Simulation summary

When C_Si near the nitrided SiO2/4H-SiC(11-20) interface (at a depth of 3.7 Å in the 4H-SiC from interface 1, site bound to 4 C) is calculated with HSE (remark: one site in one model; one charge is only metastable; this method missed its lab check; includes rebonding), the vertical -1-to-0 level measured from the valence band maximum of 4H-SiC is 2.08 eV, the E_relax after vertical transition (-1 → 0) is 1.10 eV and the configuration-coordinate difference ΔQ between the 0 and -1 charge states is 4.5 amu^½ Å.